antipolar orthorhombic Pbca HfO₂ with cation fractions of 6.25% aluminum and 6.25% tantalum, +2% biaxial strain relative to the polar phase's (001) plane, lowest-energy orientation for this phase, one Hf₂₈Al₂Ta₂O₆₄ SQS cell by r²SCAN+rVV10 → average Bader charge of Al 2.59 e, average Bader charge of Hf 2.73 e, average Bader charge of Ta 3.04 e, average Bader charge of O -1.37 e
Ru(0001) with hcp-site O at one-quarter-monolayer coverage in a (2×2) arrangement, band of the symmetric Ru-C stretch of CH bonded to two C and Ru (one mode per cell) at the reacting site after the step RuCp2 → Ru(C5H5)* + C5H5*, simulation cell of 1.0 nm² by DFT-PBEsol (remark: such values missed their lab check in r2SCAN+rVV10; the product may have lower forms) → ω_harm 365 cm-1
reaction Rh(cod)(Cp)* → Rh(cod)* + (Cp)* on Rh(211) precovered with 7.9 NH per nm², 1.78 nm² cell, cod: 1,5-cyclooctadiene by rev-vdW-DF2 (remark: this method missed its lab check on clean surfaces' barriers; it binds differently on the clean surface) → transition-state energy relative to that on the clean surface, both referenced to the gas phase 4.01 eV
bare AlN film surface, (101̄0) orientation, reaction WF6 → WF5* + F* (dissociative adsorption), surface supercell of 0.93 nm² by r²SCAN+rVV10 (remark: other bonds change too) → ZPE correction to the reaction energy, separated reactants → product 0.02 eV